Calculated properties

With r²SCAN, we obtain for an O atom (bonded to 1 In, 1 Ga and 2 Zn; to 1 In and 3 Zn without the defect; 2.70 Å from the defect) at an O vacancy (charge +2; the missing O was bonded to 1 In, 1 Ga and 2 Zn; nearest metals Ga at 2.0 Å, Zn at 2.1 Å, Zn at 2.6 Å, In at 2.7 Å and Zn at 3.2 Å) in amorphous In-Ga-Zn-O (In:Ga:Zn = 1:1:4) (remark: such values missed their lab check; a learned potential made the glass; includes a lasting rearrangement of the glass) an electric quadrupole coupling constant C_Q of the O-17 nucleus of 3.42 MHz and an EFG asymmetry parameter η of 0.62.